Calculated properties

monoclinic HfO2 (P21/c), In on Hf's site next to Ti on Hf's site, charge 0, spin 1/2, about C1 symmetry, nucleus: O with 1 Ti at 2.05 Å, 1 Hf at 2.21 Å and 1 In at 2.34 Å, with the most spin; r²SCAN on HSE06 geometries (remark: a lower, rearranged state exists; in a test radical the isotropic part was over 25% off the all-electron value); isotropic ¹⁷O hyperfine coupling a -90.2 MHz; axial ¹⁷O hyperfine coupling b (A∥ = a + 2b) -113 MHz
corundum (alumina), pair made of Cu in an interstitial position and a substitutional Ga impurity at the Al site, charge +3, spin 1, about C1 symmetry, nucleus: O with 4 Al at 1.91 to 2.12 Å and 1 Cu at 1.92 Å, 1.92 Å from the atom with the most spin, the higher in isotropic coupling's size of 2 such; HSE06 hybrid DFT; isotropic ¹⁷O hyperfine coupling a -18.9 MHz; axial ¹⁷O hyperfine coupling b (A∥ = a + 2b) -15.1 MHz; quadrupole coupling eQVzz/h of ¹⁷O -3.51 MHz; field-gradient asymmetry η 0.86; net spin on the atom (in its Voronoi cell) 0.159 electrons; net s spin on the atom (in its PAW sphere) 0.006 electrons
m-zirconia, substitutional Pd impurity at the Zr site, charge -1, spin 1/2, about C1 symmetry, nucleus: O with 3 Zr at 2.09 to 2.20 Å and 1 Pd at 2.25 Å, 2.25 Å from the atom with the most spin; DD-PBE0 on HSE06 geometries; isotropic ¹⁷O hyperfine coupling a -72.1 MHz; axial ¹⁷O hyperfine coupling b (A∥ = a + 2b) -16.3 MHz; quadrupole coupling eQVzz/h of ¹⁷O -2.22 MHz; net spin on the atom (in its Voronoi cell) 0.105 electrons
HfZrO4 (HZO) (Pc, monoclinic), pair made of a substitutional Y impurity at the Hf site and a substitutional Mg impurity at the Hf site, polar orthorhombic phase, Hf and Zr in alternate (001) planes, charge 0, spin 1/2, about C1 symmetry, nucleus: O with 2 Zr at 2.09 to 2.10 Å, 1 O at 2.17 Å and 1 Hf at 2.63 Å, with the most spin; PBEsol on HSE06 geometries (remark: a lower, rearranged state exists); isotropic ¹⁷O hyperfine coupling a -27.3 MHz; axial ¹⁷O hyperfine coupling b (A∥ = a + 2b) -78.5 MHz; quadrupole coupling eQVzz/h of ¹⁷O -7.65 MHz; net spin on the atom (in its Voronoi cell) 0.511 electrons